{"compound": "intermetallic Sr3PtZn3", "space_group": "Imm2", "method": "r²SCAN, for the best-conducting or the mean polarisation", "Epl of the lowest plasmon mode (best-conducting or average polarization) [eV]": 7.05}
{"compound": "NaAuO2", "space_group": "Cmcm", "method": "DFT-HSE06", "calculated min. direct gap [eV]": 3.32}
{"compound": "Nd2O2(CN2)", "space_group": "P-3m1", "method": "Boltzmann equation in r²SCAN", "coherence fraction κC/(κP + κC) at 300 K from r2SCAN BTE calculations [%]": 4.00, "ratio of maximum to minimum directional lattice thermal conductivity at 300 K from the Boltzmann transport equation with the r2SCAN functional": 2.07, "κ_lat along the lowest-conductivity axis (T = 300 K, BTE, r²SCAN) [W/(m·K)]": 5.22, "mean relative phonon linewidth at 300 K (BTE, r2SCAN) [%]": 2.70, "average lattice thermal conductivity at 300 K from the Boltzmann transport equation with r2SCAN [W/(m·K)]": 8.95, "average lattice thermal conductivity at 300 K for a grain size of 20 nm (r2SCAN) [W/(m·K)]": 3.84}
{"compound": "strontium indium germanide (Sr4In3Ge)", "space_group": "Pmm2", "method": "DFT-r2SCAN", "ρ [g/cm^3]": 4.65, "signed distance to the hull of all other phases (positive above) [meV per atom]": 22, "E_coh per atom [eV per atom]": 2.88, "DOS(EF) [per eV per atom]": 0.27}
{"compound": "calcium nickel oxide (Ca2Ni3O8)", "space_group": "C2/m", "method": "r²SCAN's bands fitted to HSE06's (with spin-orbit coupling)", "Eg of the adopted band structure in HSE06 with spin-orbit interaction [eV]": 2.47}
{"compound": "copper tin iridium sulfide (CuSnIrS4)", "space_group": "Imma", "method": "r²SCAN+rVV10", "volume per atom [Å3/atom]": 18.6}
{"compound": "SrCaGe", "space_group": "Pnma", "method": "r²SCANh", "calculated Eg [eV]": 1.09}
{"compound": "scandium platinum silicide (Sc3PtSi3)", "space_group": "Pnma", "system": "(312) face", "method": "DFT-r2SCAN", "vacuum work function [eV]": 3.99}
{"compound": "intermetallic AgAuZn2(100) surface", "space_group": "Fm-3m", "method": "DFT-r2SCAN", "E_surf [J/m2]": 1.00}
{"compound": "hafnium tantalum nitride (HfTaN2)", "space_group": "P4/mmm", "method": "DFT-r2SCAN", "color coordinate difference a* − b*": -6.3}
{"compound": "titanium vanadium tin carbide (TiVSnC)", "space_group": "P-3m1", "method": "the Boltzmann equation for a metal (on r²SCAN's electron-phonon coupling, with PBEsol's spin-orbit correction)", "electron λ_mfp (300 K, r2SCAN, any SOC correction applied) [nm]": 7.0, "r2SCAN electron-phonon resistivity at 300 K, SOC-corrected where applicable [μΩ-cm]": 22.79, "line resistivity at 8 nm linewidth and 300 K (square cross-section, r2SCAN with any spin-orbit coupling correction) [μΩ-cm]": 25.7, "Drude scattering time τ at 300 K [fs]": 13.7, "resistivity anisotropy ρ_max/ρ_min (r2SCAN, with any spin-orbit correction)": 6.43, "r2SCAN electron-phonon resistivity at 300 K in the lowest-resistivity direction, including any SOC correction [μΩ-cm]": 16.38}
{"compound": "intermetallic Zr2Mn3Ir", "space_group": "R-3m", "method": "DFT-r2SCAN", "ρ [g/cm^3]": 9.14, "signed distance to the hull of all other phases (positive above) [meV per atom]": -28, "E_coh per atom [eV per atom]": 5.17, "DOS(EF) [per eV per atom]": 0.80}